crystal & case & functional & remark & result \\
\hline
one excess Bi atom in methyl-terminated silicate glass (SiCOH) having 2 methyl groups per 3 Si atoms & for q = +1, averaged over cells with only the lowest-energy site of each counted & r2SCAN & the glass is a bond-switching model & Bader charge on the Bi atom 1.36 e; total magnetization 0 μ_B \\
dried a-SiO2 with strained, exposed Si sites and 1.4 free OH/nm² & reaction HfCl4 → HfCl3* + Cl* at a full inhibitor layer of aniline (bound by aniline → C6H6N* + H*; 1.4 per nm²), less one molecule per cell,, 1.45 nm² surface unit cell, gas-phase pressure of 10 Pa & transition-state theory on r²SCAN+rVV10 & not checked against measurements; one patch of a glass that a learned potential made; the slab has a lower form; with estimated vibrations & Arrhenius activation energy of the reaction from the adsorbed state at 250 °C 0.61 eV; log10(A / s⁻¹) for the reaction from the adsorbed state at 250 °C 13.1; log10 of the first-order rate constant for reaction of the adsorbed species, in s⁻¹, at 250 °C 7.2; common logarithm of the rate coefficient for the reverse process (per second) at 250 °C -11.0; base-10 logarithm of the reactive sticking coefficient, 250 °C 0.0 \\
Se-decorated O vacancy near the interface of amorphous SiO2 on amorphous InGaZnO4 (interface model 2) & in the amorphous InGaZnO4, 0.5 Å away from interface 1 & TASK & one site in one model; shallow levels aren't counted; includes a wider rearrangement of the stack & lowest-formation-energy charge state with the Fermi level at the valence band edge of amorphous InGaZnO4 2 e; equilibrium charge state at EF = EC in a-InGaZnO4 0.00 e \\
C substitutional at the Se site of freestanding single-layer 1T-ZrSe2 & - & rev-vdW-DF2 & a shallow level, mostly set by the cell's size; depends on the cell's size; one charge is never the lowest in HSE06 (negative U); such values missed their lab check & trap level Et − Ev (−2/−1) 0.41 eV; trap depth Ec − Et (−2/−1) 0.05 eV; CTL (-1/-2) w.r.t. vacuum -5.35 eV \\
InGaZnO4 in a low-density amorphous state at 5.24 g/cm³ & O atom (bonded to 3 Zn at 1.87 to 1.92 Å), defect-free, melt-quenched sample 8 & HSE06 on r²SCAN geometries & such values missed their lab check; a learned potential made the glass & ¹⁷O C_Q 3.08 MHz \\
the gas-phase reaction Ir(Me-amd)3 + H2O → Ir(OH)(Me-amd)2 + HMe-amd & Me-amd: N,N'-dimethylacetamidinato & PBE0-D3(BJ) & not checked against measurements; the saddle lies below the separated products; the barrier from the reactants' complex may be much higher & one-step barrier height in enthalpy at 298 K with respect to the free reactants 56.2 kJ mol⁻¹; S(TS) − ΣS(separated reactants) at 298 K and 1 bar, one step -190 J/(mol K) \\
Si & As_Si-Pt_Si, charge 0, spin 1/2, about Cs symmetry, nucleus: Si with 1 Pt at 2.31 Å and 3 Si at 2.33 to 2.39 Å, 2.31 Å from the atom with the most spin & HSE06 & rough, as it's sensitive to the k-mesh; the isotropic part lacks core polarization & ²⁹Si HFC Axx (principal value of smallest magnitude) 15.1 MHz; ²⁹Si A-tensor principal component of second-largest magnitude 15.3 MHz; ²⁹Si principal hyperfine coupling constant of largest magnitude 16.0 MHz \\
aqueous cleavage of the Si-N bond of Si(OPO(OH)2)(OH)2-NHSiH3 (a cluster model of nitride in phosphoric acid) by water & associative reaction in pure water with 3 more waters included explicitly & PBE0-D3(BJ)/SMD//B3LYP-D4 & this method missed its lab check; the change with temperature is unreliable; ωB97M-V's Si-N barriers are far below those from measured etch rates & log₁₀(k_TST/s⁻¹) per bond (pure H₂O, 80 °C) 6.7; log₁₀(k_TST/s⁻¹) per bond (pure H₂O, 160 °C) 7.7 \\